We ran r2SCAN on HfO2:(Si,Ti) in the polar Pca2₁ phase, on 3.12% and 3.12% of cation sites respectively (zero external stress, single Hf30SiTiO64 SQS cell, concerted ferroelectric switching via tetragonal geometry) (remark: the same calculation in r2SCAN+rVV10 missed its lab check; the tetragonal structure is distorted; real films switch at far lower fields) and found that its intrinsic E_c from the steepest slope of the path (forward) is 9.3 MV/cm and its intrinsic coercive field from the maximum slope of the switching path, backward is 12.3 MV/cm.